Nb3PdC (Cmcm) | r2SCAN | average Nb Bader charge: 1.16 e | average Pd Bader charge: -1.50 e | average C Bader charge: -1.97 e
Ga₅O₁₄Y₃Zr (P321) | r2SCAN | formation energy: -2.86 eV atom⁻¹